First-principles data

LAK on r2SCAN geometries run on amorphous InGaZnO4, O atom (bonded to 1 In and 2 Ga; 3.26 Å from the defect) at interstitial H (charge +1; as a hydroxyl; nearest metals In at 2.6 Å, Ga at 2.7 Å, Zn at 2.7 Å, Zn at 2.8 Å and Ga at 3.0 Å) (remark: such values missed their lab check; a learned potential made the glass) finished: oxygen-17 quadrupolar coupling C_Q = 4.74 MHz